Calculated properties

DFT (r2SCAN) run on Cs₃GeTeS₃ (space group C2/m) finished: ρ = 3.43 g/cm3, cohesive energy (E_coh) = 3.22 eV/atom
r2SCAN+U+rVV10 run on Pb₂MnO₃ (space group Pmmn) finished: ρ = 8.04 g/cm3, decomposition energy (negative if stable) = 112 meV per atom
r2SCAN+rVV10 run on IrSF (space group Pbcn) finished: ρ = 9.43 g/cm3, decomposition energy (negative if stable) = 156 meV per atom, cohesive energy (E_coh) = 4.70 eV/atom, density of states at the Fermi energy = 0.03 per eV per atom
r2SCAN+rVV10 run on B₂TeS₂ (space group P2₁/m) finished: ρ = 3.90 g/cm3, decomposition energy (negative if stable) = 33 meV per atom, cohesive energy (E_coh) = 4.61 eV/atom, density of states at the Fermi energy = 0.08 per eV per atom